r²SCAN run on Sr2NiSn6 intermetallic (space group P-3m1, #164) finished: mean Bader charge on strontium atoms = 1.35 e, mean Bader charge on nickel atoms = -0.47 e, mean Bader charge on tin atoms = -0.37 e
r²SCAN run on Hf3Ni4P4 (space group Immm) finished: mean Bader charge on hafnium atoms = 1.73 e, mean Bader charge on nickel atoms = -0.08 e, mean Bader charge on phosphorus atoms = -1.21 e